amorphous InGaZnO4, In atom (bonded to 5 O; 2.07 Å from the defect) at an O vacancy (charge +2; the missing O was bonded to 1 In and 2 Ga; nearest metals In at 2.1 Å, Ga at 2.6 Å, Ga at 2.7 Å, Ga at 2.8 Å and Zn at 3.0 Å)
functional: LAK on r²SCAN geometries
remark: such values missed their lab check, which had only other elements; a learned potential made the glass; includes a lasting rearrangement of the glass
¹¹⁵In C_Q: -173 MHz